According to optB88-vdW, Ga5P4Sb (space group I-4m2) has a V/N of 23.0 A^3/atom.
According to PET-OMat-S (machine-learned potential), RhPdAs (space group F-43m) has a ΔEf of -0.38 eV/atom.
According to hybrid DFT (HSE06), intermetallic IrCoAl2 (space group Fm-3m) (using the IrRhAl2 cell parameters) has a magnetic moment per atom of 0.23 μB/atom.
At the DD-RSH-CAM level, BaLiBSe3 (space group C2/m) (at 6 GPa) shows a computed band gap Eg of 2.20 eV.
At the r2SCAN50 level, Sb3AsO4F4 (space group P1) (remark: doubtful: it includes the strain energy of another functional's geometry) shows a mixing energy relative to AsOF and SbOF in the P21 structure of -11.81 meV atom⁻¹.
According to AM05, the lutetium oxide LuO3 (space group Cmcm) (under biaxial strain of +2% in the (001) plane, other dimensions fixed) has an average DOS within approximately ±0.2 eV of the Fermi level of 1.124 states/eV per atom.
According to DFT (PBEsol), HfNb4 (space group C2/m) has a lowest zone-center optical phonon frequency (negative if imaginary) of 60.36 cm^-1.
According to DFT (LDA), intermetallic ScRhAu2 (space group P4/mmm) (uniaxial [110] strain of -1.5%) has an average DOS within approximately ±0.2 eV of the Fermi level of 0.126 states/eV per atom, an E_strain of 1.853 meV atom⁻¹ and a uniaxial stress σ (positive in tension) of -3.019 GPa.